Calculated properties

With DFT (LDA), we obtain for HfMo₂ReS₈ (P3m1, No. 156) a density of states within about 0.4 eV of the Fermi energy of 0.281 states/eV per atom and a highest spin magnetic moment among all atomic sites of 0.000 μB.

With rVV10, we obtain for ReSSe (P3m1, No. 156) a density of states within about 0.4 eV of the Fermi energy of 0.717 states/eV per atom.